DFT results

orthorhombic Mg$_3$K$_2$SiP$_4$ in C222, no. 21 by r2SCAN => nearest neighbours (Si–P) 2.32 Å, nearest neighbours (Mg–P) 2.51 Å, nearest neighbours (K–P) 3.44 Å